Computed values

Within r2SCAN+rVV10, KSn3As3 (Pnma) is found to have a κ_L along the highest-κ direction at 300 K (r2SCAN, BTE) of 3.29 W/m·K. ZnCo2S4 (Fd-3m) (temperature: 300) was studied in HSE, where its lattice thermal conductivity along the most conductive direction at 300 K from the Boltzmann transport equation with HSE06 equals 30.76 W/m·K, its isotopically pure mean κ_L at 300 K (HSE06, BTE) equals 31.85 W/m·K, its HSE06-BTE ratio of four-phonon to total scattering for heat-conducting modes at T = 300 K equals 3.8 %, its phonon MFP at 50% of cumulative κ_L at 300 K from the HSE06 Boltzmann transport equation equals 217.2 nm, its aa component of the lattice thermal conductivity tensor at 300 K (phonon Boltzmann equation, DFT-HSE06) equals 30.76 W/m·K and its κ_lat along the b axis at 300 K from the phonon Boltzmann equation in HSE06 equals 30.76 W/m·K.